hexagonal GaN, B_Ga–V_Ga, charge -1, spin 1, about C1 symmetry, nucleus: N with 3 Ga at 1.92 to 1.93 Å, 3.63 Å from the atom with the most spin | hybrid DFT (HSE06) | ¹⁴N A-tensor eigenvalue of smallest magnitude: -0.43 MHz | ¹⁴N HFC principal value Aii (second largest in magnitude): -0.59 MHz | largest-magnitude principal value of the ¹⁴N hyperfine tensor: 56.9 MHz | core contribution to A_iso(¹⁴N): -19.5 MHz
diamond (C), Nb_C, charge +1, Nb relaxed off the site, no free-carrier scattering, 1e20 defects/cm³ | r2SCAN + T-matrix and Boltzmann transport (remark: this method missed its lab check on dopants that give free carriers) | average inverse relaxation time for phonon-defect scattering at 4 THz (mass term only): 3.0 ns⁻¹ | average inverse relaxation time for phonon-defect scattering at 6 THz (mass term only): 35 ns⁻¹ | average inverse relaxation time for phonon-defect scattering at 8 THz (mass term only): 520 ns⁻¹ | average inverse relaxation time for phonon-defect scattering at 12 THz (mass term only): 150 ns⁻¹ | average inverse relaxation time for phonon-defect scattering at 16 THz (mass term only): 66 ns⁻¹ | average inverse relaxation time for phonon-defect scattering at 24 THz (mass term only): 76 ns⁻¹
aqueous cleavage of the Si-O bond of Si(C2H5)(OH)2-OSiH3 (a cluster model of a low-k film or a silane's monolayer) by acid hydrolysis with H3O⁺, 3 further explicit waters, etchant at 1 mol/L, associative path | r2SCAN-D4/SMD//B3LYP-D4 (remark: this method missed its lab check; probably too high, as the hydronium must stay beside the bond) | ΔG of the reactant complex vs. separated reactants (25 °C): 26.5 kJ/mol | Gibbs energy change at 25 °C on going from the separated reactants to transition state 1 (Si-O formation accompanied by 2 H transfers): 88.4 kJ/mol | G_rel of the intermediate (adduct, 25 °C, separated reactants as reference): 87.9 kJ/mol | free energy of the second transition state (Si–O bond breaking and hydrogen transfer) with respect to the isolated reactants at 25 °C: 86.2 kJ/mol | product-complex free energy at 25 °C, referenced to the free reactants: 46.5 kJ/mol
amorphous HfO2 with 6.7 OH/nm², reaction O-H* + Hf(NMe2)4 → O-Hf(NMe2)3* + HNMe2 (Hf(NMe2)4 = tetrakis(dimethylamido)hafnium) at a full inhibitor layer of hexanethiol (bound by HexSH + OH* → C6H13S* + H2O; 4.2 per nm²), 1.19 nm² cell | r2SCAN+rVV10 (remark: one patch of a glass that a learned potential made) | qB(reacting H, TS) from Bader charge analysis: 0.57 e | qB(reacting Hf, TS) from Bader charge analysis: 2.48 e | qB(reacting N, TS) from Bader charge analysis: -1.23 e
α-Al2O3 (space group R-3c), B on O's site | G₀W₀@r2SCAN + r2SCAN relaxation energies (remark: an unsure finite-size correction; the host's gap may be too narrow; not converged with the cell's size; not checked against measurements) | transition level (5+/3+) above Ev: 2.86 eV | triple donor level (3+/2+) above Ev: 4.28 eV | triple acceptor level (2−/3−) above Ev: 8.48 eV
Cl_O in low-density a-InGaZnO4 (5.53 g/cm³), at an O site originally bonded to In at 2.14 Å, In at 2.18 Å, In at 2.25 Å, In at 2.26 Å, Fermi level at the conduction band minimum, against ½Cl2 and ½O2 | HSE06 (relaxed in HSE06) (remark: a learned potential made the glass; not checked against measurements; one site in one model) | formation energy in charge state +1: 0.92 eV
layer of adsorbed PF3 on the Si-terminated IrSi(011) slab (axes labelled so that b < a < c), 1.57 nm² cell | rev-vdW-DF2 (remark: not checked against measurements; the surface itself rearranges; at best metastable in rev-vdW-DF2; a forced packing, past saturation) | E_ads per adsorbate at 6.4 nm⁻² (average, negative = bound): -0.60 eV
AlH(CH3)I adsorbate on Al3Ti(110), Al-terminated | RPBE//rev-vdW-DF2 (remark: the same calculation in rev-vdW-DF2 missed its lab check) | adsorbate binding energy (negative = attractive): -1.21 eV | ΔEf [Al(s), CH4(g), HI(g), H2(g) reference]: -1.11 eV
pair of neutral Nb and Au atoms in vacuum, lowest electronic state found, classical scattering by the repulsive part of the potential, by centre-of-mass energy | scalar-relativistic r2SCAN (remark: not checked against measurements) | elastic momentum-transfer cross section Qm at 100 eV: 5.15 Å² | elastic momentum-transfer cross section Qm at 300 eV: 3.41 Å² | elastic momentum-transfer cross section Qm at 1000 eV: 2.01 Å² | elastic momentum-transfer cross section Qm at 3000 eV: 1.12 Å²
Mo substituting for Ni at the Σ3 (112)[1-10] symmetric tilt grain boundary in CsCl-type NiAl, 2.49 solute atoms per nm² | DFT (r2SCAN) | minimum Mo-Al distance: 2.50 angstrom | minimum Mo-Ni distance: 2.82 angstrom | Mo solute Bader net charge: -2.46 e | expansion normal to the boundary relative to the clean boundary: 0.12 angstrom
gas-phase ion-pair formation e⁻ + CH2FCH=CH2 → CH2FCHCH⁺ (rearranged) + H⁻ + e⁻, parent molecule: 3-fluoropropene | CCSD(T)//ωB97X-D3(BJ) (remark: not checked against measurements) | 0 K thermochemical threshold energy: 12.08 eV
Ir (space group Fm-3m, cubic), Os_Ir | LAK + defect scattering theory (remark: spin-orbit coupling would change it) | dilute-limit defect resistivity per at.%: 0.542 μΩ cm per at.%
wurtzite AlN, As_N, charge +2, 2 unpaired electrons, no free-carrier scattering, averaged over directions | HSE06 (partly with r2SCAN force constants) + T-matrix and Boltzmann transport (remark: the same calculation in r2SCAN missed its lab check on dopants that give free carriers; the defect's scattering is probably a little low; leaves out scattering by the defect's spin or reorientation; rough, as it's largely extrapolated to long waves; rough, as its electronic state depends on the k-points) | κ_lat(300 K) at a defect concentration of 1×10²¹ cm⁻³: 21.2 W/(m K)
2H-MoS2 (space group P63/mmc), F on S's site next to O on S's site, 2H polytype, at the measured lattice, charge +1, atom: F with 3 Mo at 2.21 to 2.22 Å and 1 O at 2.38 Å, part of the defect | DFT (r2SCAN) | QTAIM atomic charge of F in the ground state: -0.70 e
gaseous Hf(NMe2)3(OH)⁻, doublet, anion of: tris(dimethylamido)(hydroxo)hafnium | ωB97X-D3(BJ) (remark: more diffuse functions might bind the anion more; the ion is at best metastable) | maximum bond angle θ(N-Hf-O): 152 °
the gas-phase dissociative ionization e⁻ + Si2Me6 → SiMe2(SiMe3)⁺ + CH3 + 2 e⁻ | CCSD(T)//ωB97X-D3(BJ) (remark: not checked against measurements) | 0 K thermochemical threshold energy: 9.88 eV